Computed values

r2SCAN+SOC run on AgInSe2 (R-3m), Pb substituting for Ag, 1 in 7 (remark: doubtful: it includes the strain energy of another functional's geometry) finished: substitution energy E_sub = -0.6 eV
SevenNet-0+D3(BJ) (machine-learned potential) run on ordered Cd0.2Zn0.8O (I-4m2), Cu_Zn (site 1 of 2), 1/20 substitution finished: substitution energy E_sub = 2.5 eV
DFT-HSE06 run on Al3BP3As (Pmm2), Sb substituting for As, 1 in 4 (remark: doubtful: it includes the strain energy of another functional's geometry) finished: substitution energy E_sub = 1.5 eV
DFT-r2SCAN run on wurtzite GaP (P63mc), Co_Ga, 1/18 substitution (remark: doubtful) finished: substitution energy E_sub = 1.6 eV
DFT-r2SCAN run on Al5 Pt1 (I4/mcm), Ir_Pt, 1/4 substitution finished: substitution energy E_sub = -0.3 eV
DFT-r2SCAN run on PbZn3S4 (P-43m), Li substituting for Zn, 1 in 12 finished: substitution energy E_sub = -1.0 eV
DFT-r2SCAN run on stannite-type Cu2CdSnSe4, O_Se, 1/16 substitution finished: substitution energy E_sub = -0.4 eV
r2SCAN+rVV10 run on ordered GaP0.75As0.25 (Pm), Si_Ga (site 1 of 4), 1/16 substitution (remark: doubtful: it includes the strain energy of another functional's geometry) finished: substitution energy E_sub = 1.1 eV
OFR2 run on Ag1 Cl6 Sn2 Tl1 (P1), Pb_Sn (3-fold site), 1/6 substitution (remark: doubtful: it includes the strain energy of another functional's geometry) finished: substitution energy E_sub = -0.5 eV
DFT (LDA) run on Ca2 Cu4 Mg1 Si3 (C222), Y_Ca, 1/6 substitution (remark: doubtful: it includes the strain energy of another functional's geometry) finished: substitution energy E_sub = -0.9 eV
DFT-r2SCAN run on M-type LuTaO4, Ir_Lu, 1/4 substitution finished: substitution energy E_sub = 10.6 eV
vdW-DF2 run on Ca1 O6 Te1 Zr1 (P312), N_O, 1/18 substitution (remark: doubtful: it includes the strain energy of another functional's geometry) finished: substitution energy E_sub = 5.0 eV
PET-OMat-S (machine-learned potential) run on ordered In0.25Ga0.25Al0.5P (I-4), Si_Al (site 2 of 2), 1/10 substitution finished: substitution energy E_sub = 1.1 eV
DFT-HSE06 run on Ag2 S3 Si1 (Cmc21), Fe_Si, 1/6 substitution (remark: doubtful: it includes the strain energy of another functional's geometry) finished: substitution energy E_sub = 1.6 eV
r2SCAN+D3(BJ) run on 211 MAX phase V2AlC, S_C, 1/8 substitution finished: substitution energy E_sub = 1.5 eV
AM05 run on Ba1 P3 (C2/m), Sb_P (3-fold site), 1/24 substitution (remark: doubtful: it includes the strain energy of another functional's geometry) finished: substitution energy E_sub = 0.8 eV
DFT-PBEsol run on B2 TiCo (Pm-3m), Sb substituting for Ti, 1 in 16 finished: substitution energy E_sub = 0.4 eV
DFT-HSE06 run on Te3 Tl2 (C2/m), Sb_Te (4-fold site), 1/18 substitution (remark: doubtful: it includes the strain energy of another functional's geometry) finished: substitution energy E_sub = 0.1 eV
SevenNet-l3i5 (machine-learned potential) run on Al4 Mo1 (Cm), Ge_Al (site 1 of 7), 1/24 substitution finished: substitution energy E_sub = 0.2 eV
DFT-PBEsol run on Al5B2P2As5 (R3m), In substituting for Al (site 2 of 5), 1 in 15 finished: substitution energy E_sub = 0.9 eV
r2SCAN+SOC run on ordered Hf0.2Zr0.8C (C2/m), Ta_Zr (site 1 of 2), 1/12 substitution (remark: doubtful: it includes the strain energy of another functional's geometry) finished: substitution energy E_sub = 0.3 eV
DFT-PBEsol run on Al1 Cu1 Te2 (I-42d), Sn_Te, 1/16 substitution finished: substitution energy E_sub = 1.9 eV
BLYP run on La2SiO5 (P21/c), Ca substituting for La (8-fold site), 1 in 8 (remark: doubtful: it includes the strain energy of another functional's geometry) finished: substitution energy E_sub = 3.7 eV
r2SCAN+SOC run on Si2 Ta1 (P3112), Ga_Ta, 1/9 substitution (remark: doubtful: it includes the strain energy of another functional's geometry) finished: substitution energy E_sub = 4.4 eV